First-principles data

Q: What does PET-OMat-S (machine-learned potential) give for a neutral Ni vacancy (next to 8 Ni and 4 Sn) in Ni6InSn [P4/mmm] (32-atom cell, from the pure elements)?
A: The ΔE_f is 0.93 eV.

Task: estimate the PBEsol result for V_{Sb}^{0} (site 3 of 5) in In6AsSb5 [No. 5] (36-atom cell, from the pure elements).
Answer: ΔE_f 2.08 eV

Q: What does r2SCAN+rVV10 give for V_{C}^{0} (site 2 of 3) in Ti5ZrC6 [No. 164] (48-atom cell, from the pure elements)?
A: The ΔE_f is 1.28 eV.

Task: estimate the r²SCAN result for Ru_{W}^{0} in RuW2B2 [No. 127] (30-atom cell, from the pure elements).
Answer: ΔE_f 0.06 eV